{"compound": "HfTe2Cl2", "space_group": "C2/m", "system": "(110) surface, 10.7 Å film", "method": "DFT-HSE06", "remark": "doubtful", "DOS within ~0.2 eV of EF [states/eV per atom]": 0.194}
{"compound": "(110)-oriented monoclinic Bi4Y3Ca surface", "space_group": "P2/c, no. 13", "system": "11.2 Å thick", "method": "DFT-r2SCAN", "remark": "doubtful", "DOS within ~0.2 eV of EF [states/eV per atom]": 0.625}
{"compound": "LaIrGeN", "space_group": "P4/nmm", "system": "(100) surface, 6.0 Å film", "method": "DFT-r2SCAN", "DOS within ~0.2 eV of EF [states/eV per atom]": 0.533}
{"compound": "(010)-oriented orthorhombic Y3C surface", "space_group": "Immm, no. 71", "system": "5.0 Å thick", "method": "r2SCAN+SOC", "remark": "doubtful", "DOS within ~0.2 eV of EF [states/eV per atom]": 0.746}